Computed values

At the r2SCAN meta-GGA level, the (11-20) face of SbTiO3 [No. 160] (5.6 Å thick film) shows a magnetic moment of 0.20 μB/atom.
At the DFT-LDA level, the (100) face of TiHfGe2Si2 [No. 5] (8.8 Å thick film) shows a work function of 4.34 eV.
According to DFT (PBEsol), HfCo2Si2 [No. 139] has a volume of 12.9 Å³/atom.
At the PBE+D3(BJ) level, the (0001) face of AuMg3 [No. 194] (17.0 Å thick film) shows a work function of 3.30 eV.
According to DFT (PBEsol), the (010) face of Mo2ZrN3 [No. 36] (22.5 Å thick film) has a work function of 4.08 eV.
At the MACE-MPA-0 (machine-learned potential) level, the (10-11) surface of PtTe [R-3m] (13.5 Å film) shows a surface energy of 0.68 J/m2.
According to DFT-LDA, the (11-20) face of GaInPSb [No. 160] (6.4 Å thick film) has an electron affinity of 4.87 eV.
According to MS2, a 2D sheet of GeSb2Se2Te2 [No. 160] (2 layers thick) (remark: doubtful) has an electron affinity of 5.06 eV.
At the DFT (PBE) level, the (100) face of NiPdSi2 [No. 31] (6.8 Å thick film) shows a density of states within about 0.2 eV of the Fermi level of 0.442 states/eV per atom.
According to r2SCAN meta-GGA, the (010) face of NbZr2CN2 [No. 44] (4.5 Å thick film) has a work function of 2.64 eV.
At the DFT (PBEsol) level, the (10-10) face of Pb3SeTe2 [No. 164] (15.5 Å thick film) shows an ionization potential of 4.57 eV.
According to DFT (PBE), CdInAlO4 [R3m] has an elastic constant C13 of 118.0 GPa, an elastic constant C33 of 270.6 GPa, an elastic constant C44 of 25.36 GPa, a Poisson's ratio (Hill average) of 0.381, a longitudinal speed of sound in a polycrystal of 5.823 km/s and a transverse speed of sound in a polycrystal of 2.552 km/s.